Computed values

compound  symmetry  case  theory  strain energy [meV per atom]  average in-plane stress (σxx + σyy)/2 (tensile > 0) [GPa]
BaCdAs2O7  P-1  -1.5% biaxial strain parallel to (001)  CHGNet 0.3.0 (machine-learned potential)  1.882  -1.254
orthorhombic SrRuO3  -  -2.4% biaxial strain parallel to (100)  PET-OMat-S (machine-learned potential)  11.54  -6.389